DFT results

* MoGe (P213): DFT-PBEsol DOS within ~0.4 eV of E_F 0.699 states/eV per atom
* FeHf6In2 (No. 189): DFT-r2SCAN DOS within ~0.4 eV of E_F 0.959 states/eV per atom
* ordered Ge0.0625Si0.9375 (No. 146): r2SCAN+SOC (remark: doubtful) DOS within ~0.4 eV of E_F 0.109 states/eV per atom
* Mg3Hf2 (R-3m), W substituting for Hf, 1 in 14: r2SCAN+SOC DOS within ~0.4 eV of E_F 0.608 states/eV per atom
* 1T-ZrTe2 (P-3m1), Ti substituting for Zr, 11.1% Ti: r2SCAN-L DOS within ~0.4 eV of E_F 0.308 states/eV per atom
* Fe4GaTi3 (No. 123): DFT-HSE06 (remark: doubtful) DOS within ~0.4 eV of E_F 0.257 states/eV per atom
* GeSi6Sn5 (No. 8), neutral Si vacancy (V(Si)) (site 4 of 6), 36-atom cell: AM05 DOS within ~0.4 eV of E_F 0.215 states/eV per atom
* AsO6PbPt (No. 149): DFT (LDA) DOS within ~0.4 eV of E_F 0.394 states/eV per atom
* S2Se2TaW (No. 156), neutral Se vacancy (V(Se)) (next to 3 Ta), 24-atom cell: r2SCAN+rVV10 DOS within ~0.4 eV of E_F 0.189 states/eV per atom
* GeIrMg (No. 189), Al-on-Ge substitution (Al(Ge)) (next to 3 Ir and 6 Mg), 1 in 9: MS-PBEl DOS within ~0.4 eV of E_F 0.331 states/eV per atom
* Hf5Pd (No. 10): DFT-PBEsol DOS within ~0.4 eV of E_F 1.167 states/eV per atom
* 2H-NbSe2 (P63/mmc), Bi substituting for Se, 1 in 36: r2SCAN+D3(BJ) (remark: doubtful: the cells may differ in a second way, such as a distortion that only some of them made, so their differences needn't come from the stated change) DOS within ~0.4 eV of E_F 0.650 states/eV per atom
* V3C2Si (P63/mmc), Al substituting for Si, 1 in 8: DFT (LDA) DOS within ~0.4 eV of E_F 0.669 states/eV per atom
* AuSiSr (No. 187), Cd-on-Au substitution (Cd(Au)), 1 in 8: DFT-r2SCAN DOS within ~0.4 eV of E_F 0.466 states/eV per atom
* Ta2GaC MAX phase (P63/mmc), Bi substituting for Ta, 1 in 16: HISS DOS within ~0.4 eV of E_F 0.266 states/eV per atom
* Ga3In4Sr (No. 123), Al-on-Ga substitution (Al(Ga)) (5-fold site), 1 in 12: HISS DOS within ~0.4 eV of E_F 0.273 states/eV per atom
* michenerite (BiPdTe): SCAN DOS within ~0.4 eV of E_F 0.428 states/eV per atom
* Mo3Ti (No. 225), Ta-on-Ti substitution (Ta(Ti)), 1 in 8: DFT-PBEsol DOS within ~0.4 eV of E_F 0.749 states/eV per atom
* Al2Fe5 (No. 166), neutral Fe vacancy (V(Fe)) (site 2 of 3), 28-atom cell: DFT-r2SCAN DOS within ~0.4 eV of E_F 0.574 states/eV per atom, spin polarization near the Fermi level -38.89 %, net spin magnetisation per cell 47.05 μ_B, highest spin moment of any atom 2.812 μ_B
* Cs2Lu2Bi2S (I4/mmm), neutral S vacancy, 35-atom cell: DFT-HSE06 DOS within ~0.4 eV of E_F 0.234 states/eV per atom
* CeMg4NdSi4 (No. 139): DFT-HSE06 DOS within ~0.4 eV of E_F 0.269 states/eV per atom, spin polarization near the Fermi level 2.90 %, highest spin moment of any atom 3.042 μ_B
* Ag9Al2Zn (No. 123), Cu-on-Ag substitution (Cu(Ag)) (site 3 of 4), 1 in 18: DFT-PBEsol DOS within ~0.4 eV of E_F 0.290 states/eV per atom
* TiSbTe (C2/m), neutral Sb-on-Ti antisite, 30-atom cell: r2SCAN+D3(BJ) DOS within ~0.4 eV of E_F 0.357 states/eV per atom
* NbS8Se2Sn4 (No. 164), Br-on-Se substitution (Br(Se)), 1 in 6: r2SCAN+D3(BJ) DOS within ~0.4 eV of E_F 0.241 states/eV per atom
* Al3PdRh2 (No. 123), Ni-on-Pd substitution (Ni(Pd)), 1 in 4: DFT-HSE06 DOS within ~0.4 eV of E_F 0.262 states/eV per atom
* NPdV3 (No. 166): DFT-HSE06 DOS within ~0.4 eV of E_F 0.632 states/eV per atom
* YCu4P2 (P42/mnm): DFT-HSE06 DOS within ~0.4 eV of E_F 0.214 states/eV per atom
* W2Ru5Co (Amm2), Ta substituting for W (site 1 of 2), 1 in 8: DFT-r2SCAN DOS within ~0.4 eV of E_F 0.936 states/eV per atom
* BaIrNiSi2 (No. 119), Mn-on-Ir substitution (Mn(Ir)), 1 in 5: BEEF-vdW DOS within ~0.4 eV of E_F 0.488 states/eV per atom
* GaNiO4Zn (No. 74), Cd-on-Zn substitution (Cd(Zn)), 1 in 4: DFT-PBEsol DOS within ~0.4 eV of E_F 0.274 states/eV per atom, spin polarization near the Fermi level 75.78 %, net spin magnetisation per cell 3.943 μ_B, highest spin moment of any atom 0.775 μ_B
* Mg6SrZn4 (No. 187), Ca-on-Mg substitution (Ca(Mg)) (12-fold site), 1 in 18: DFT-HSE06 DOS within ~0.4 eV of E_F 0.349 states/eV per atom
* CCoRh2Sc (No. 123), Fe-on-Co substitution (Fe(Co)), 1 in 6: DFT-r2SCAN DOS within ~0.4 eV of E_F 0.380 states/eV per atom, spin polarization near the Fermi level -12.55 %, net spin magnetisation per cell 1.74 μ_B, highest spin moment of any atom 1.845 μ_B